Computed values

Within rev-vdW-DF2, the reaction H2O* → OH* + H* on Si-terminated PtSi(011) (axes b < a < c) precovered with 15.8 Si per nm² (1.58 nm² cell) (remark: this method missed its lab check on clean surfaces' barriers; the surface itself rearranges; the search may have missed a lower arrangement of the layer) is found to have a reaction barrier measured from the adsorbed reactant of 0.12 eV, an E_TS relative to the gas-phase reactant of -0.17 eV and an E_TS(covered) − E_TS(clean), both relative to the gas phase of 0.06 eV.